First-principles data

gaseous La(iPrCp), name: (isopropylcyclopentadienyl)lanthanum by PBE0-D3(BJ)//ωB97X-D3(BJ) (remark: a ground state's spin is unsure) → singlet-to-triplet electronic energy change -0.02 eV
SiH₂Cl₂(ads) → SiH₂Cl(ads) + Cl(ads) on Ni-terminated δ-Ni₂Si(100) (axes b < a < c) by r²SCAN+rVV10//rev-vdW-DF2 (remark: the same calculation in rev-vdW-DF2 missed its lab check; it probably has a faster way to split) → energy barrier for the surface reaction from the adsorbed initial state 0.66 eV, transition-state energy referenced to the vapor-phase reactant -1.49 eV